Calculated properties

Q: What does r²SCAN+rVV10 give for a surface O atom (bonded to 3 La, and to Si of the adsorbate; 0.4 Å above the adsorbate-free surface's top heavy atom) beside reacted SiMe3Cl (split into C3H9Si (on O) and Cl (on La)) on bare hexagonal La2O3(0001) (coverage 0.83 per nm²) (remark: other products may be lower)?
A: The smallest bond length d(O–La) is 2.56 angstrom, the longest O–La bond length is 2.59 angstrom and the O–Si(ads) bond length is 1.65 angstrom.